Simulation summary

Crystal; System; Theory; Remark; Result
alpha-cristobalite SiO2 (101) surface, single silanol coverage 4.9 /nm²; "reaction O-AlMe2* + O → O-AlMe(CH2)* + OH (hydrogen abstraction by a radical; following O-H* + AlMe3 → O-AlMe2* + CH4; the grafted Al is bonded to one O and one OH of the surface), 1.63 nm² cell"; RPBE//r²SCAN+rVV10; "not checked against measurements; its electronic state is in doubt"; "backward barrier from the adsorbed products 0.17 eV; energetic span of the reaction path, desorption included (largest rise from any state to a later one) 0.26 eV"
stepped Si(001)-(2×1) with nonrebonded SB steps, H-terminated except at the reaction site; "reaction SiH2Cl* + H* → SiH2* + HCl(g) (elimination from an adsorbed fragment; the group's Cl leaves with the other site's H) at two neighbouring atoms of a step's edge (Si-SiH2Cl and Si-H), 4.73 nm² cell"; HSE06-D3(BJ)//r²SCAN+rVV10 with a CCSD(T) cluster correction; "not checked against measurements; a lower path may exist; the path's product lies well above the lowest"; backward barrier from the adsorbed products 0.00 eV